Computed values

formula, system, theory, "intrinsic activation energy of the surface step, from the adsorbed reactant [eV]"
surface reaction Mo(acac)2(ads) → Mo(CH₃C(O)CHC(CH₂)O)(acac)(ads) + H(ads) on Mo(111), acac: acetylacetonate, RPBE//rev-vdW-DF2, 0.52